According to r2SCAN+rVV10, Sc2S (P4/nmm, no. 129) has a shear modulus of elasticity of 52 GPa and a Young's modulus of 129 GPa.
At the r²SCAN level, Hf2N (Pnnm, no. 58) (spin-paired calculation) shows a shear modulus of elasticity of 119 GPa and a Young's modulus of 298 GPa.
At the r²SCAN level, ZrFe3Si2 (C2/m, no. 12) shows a shear modulus of elasticity of 75 GPa and a Young's modulus of 193 GPa.
At the r2SCAN+rVV10 level, La2SnTe (C2/c, no. 15) shows a shear modulus of elasticity of 29 GPa and a Young's modulus of 74 GPa.